Q: What does r2SCAN+rVV10 give for the reaction Si-CH3 + H2O → Si-OH + CH4 of one molecule with one Si-CH3 bond in porous organosilicate glass (SiCOH) with two methyl groups to three Si (modelled as Si27C18O45H54) (at one 1.84 Å bond picked as typical, with the attacked Si bonded to 3 O and 1 C, and the leaving C to 3 H and 1 Si at angles of 110°, 111° and 111° to the bond, before the molecule comes) (remark: the glass is a bond-switching model)?
A: The Bader charge of the attacked Si is 3.16 e and the Bader charge of the leaving C is -0.74 e.

Task: estimate the r2SCAN+rVV10 result for the reaction Si-C + H2O → Si-OH + H-C of one molecule with one Si-C bond in organosilicate glass (SiCOH) with CH2 as a quarter of its bridges (modelled as Si32C16O48H32) (at one 1.86 Å bond picked as typical, with the attacked Si bonded to 2 O and 2 C, and the leaving C to 2 H and 2 Si at angles of 108°, 110° and 118° to the bond, in the product) (remark: the glass is a bond-switching model).
Answer: Bader charge of the attacked Si 3.13 e, Bader charge of the leaving C -0.77 e, Bader charge of the molecule's O -1.44 e and Bader charge of the transferred H 0.03 e